According to r²SCAN, monoclinic Cs3Ag(PO4)2 (C2/m) has an effective mass of holes at 9° to the c-axis of 5.2 m_0, a hole effective mass along [010] of 5.2 m_0 and a hole effective mass at 9° from the normal to the bc plane of 30 m_0.

At the r2SCAN+rVV10 level, tetragonal C4H12Cl2CoN20 (P4nc) shows an ab-plane hole mass of 46 m_0 and a hole mass parallel to the c-axis of 14 m_0.

According to r2SCAN+rVV10, tetragonal RbKLi2Te2 (P4mm) has an ab-plane hole mass of 0.75 m_0 and a hole mass parallel to the c-axis of 41 m_0.

At the r2SCAN+rVV10 level, rhombohedral Ba2PCl (R-3m) shows an ab-plane hole mass of 2.8 m_0 and a hole mass parallel to the c-axis of 11 m_0.

According to r2SCAN+rVV10, C16H20N2OS (P-1) has a hole eff. mass (6° from [1−10]) of 12 m_0 and a hole eff. mass (7° from [110]) of 22 m_0.

At the r²SCAN level, AgTaF6 (C2/m) shows a hole effective mass along [010] of 2.1 m_0 and a hole mass parallel to the c-axis of 3.1 m_0.

At the r²SCAN level, CaYCuTeS2 (Cmcm) shows a mh* (∥ a) of 0.20 m_0, a hole mass parallel to the c-axis of 1.3 m_0 and a hole effective mass along [010] of 7.8 m_0.

At the r2SCAN+rVV10 level, monoclinic C4H10CaN2O10 (C2/c) shows a hole effective mass along [010] of 5.9 m_0 and a hole mass parallel to the c-axis of 20 m_0.

According to r2SCAN+rVV10, trigonal NaLaCdCl6 (P-31c) has an ab-plane hole mass of 19 m_0 and a hole mass parallel to the c-axis of 2.7 m_0.

According to r²SCAN, Ba3CeAl2O8 (P-3m1) has an ab-plane hole mass of 7.8 m_0 and a hole mass parallel to the c-axis of 5.4 m_0.

According to r2SCAN+U, MgCoF5 (Immm) has a mh* (∥ a) of 3.9 m_0 and a hole effective mass along [010] of 7.4 m_0.

At the r2SCAN+U level, Tutton salt Tl2Ni(SO4)2·6H2O shows a hole mass 7° off the a-axis of 5.5 m_0, a hole effective mass along [010] of 8.8 m_0 and a m* of holes at 7° from the normal to (001) of 14 m_0.

At the r²SCAN level, monoclinic Ca2CeHfP4 (P2/m) shows a hole effective mass along [010] of 0.56 m_0, a hole mass 8° off the a-axis of 0.61 m_0 and a m* of holes at 8° from the normal to (001) of 1.1 m_0.

At the r2SCAN+rVV10 level, orthorhombic Ca5Te4Se (Immm) shows a mh* (∥ a) of 0.29 m_0, a hole mass parallel to the c-axis of 0.78 m_0 and a hole effective mass along [010] of 0.81 m_0.

At the r²SCAN level, triclinic ZnInGaSe2S2 (P1) shows an effective mass of holes at 18° to the c-axis of 0.38 m_0, a hole mass 18° off the a-axis of 1.7 m_0 and a hole mass 20° off the (010) normal of 5.9 m_0.

According to r2SCAN+U, MgMn6Nb4O18 (P3) has an ab-plane hole mass of 5.3 m_0.

At the r²SCAN level, tetragonal GaO (P41212) shows an ab-plane hole mass of 7.3 m_0 and a hole mass parallel to the c-axis of 9.1 m_0.

At the r²SCAN level, RbLaTe2O8 (C2/c) shows an effective mass of holes at 8° to the c-axis of 3.2 m_0, a hole effective mass at 8° from the normal to the bc plane of 10 m_0 and a hole effective mass along [010] of 17 m_0.

At the r2SCAN+rVV10 level, tetragonal C9H20Br4ClN (I-4) shows an ab-plane hole mass of 3.9 m_0 and a hole mass parallel to the c-axis of 2.1 m_0.

At the r2SCAN+U level, monoclinic Ca2CrVO6 (P21/c) shows a mh* (∥ a) of 2.5 m_0 and a hole effective mass along [010] of 2.7 m_0.

At the r2SCAN+rVV10 level, hexagonal CmBr2 (P63/mmc) shows an ab-plane hole mass of 0.45 m_0.

At the r²SCAN level, monoclinic Sc2W3O12 (P2/c) shows a hole effective mass along [010] of 3.9 m_0, a hole eff. mass (26° from [101]) of 6.4 m_0 and a mh* along [10−1] of 16 m_0.

According to r2SCAN+U+rVV10, triclinic LiTi2I6 (P-1) has a m* of holes at 11° from the normal to (001) of 15 m_0 and a hole mass 17° off the (010) normal of 29 m_0.

According to r2SCAN+rVV10, tetragonal Ra2Ca2Sb2O (I4/mmm) has an ab-plane hole mass of 0.21 m_0 and a hole mass parallel to the c-axis of 2.0 m_0.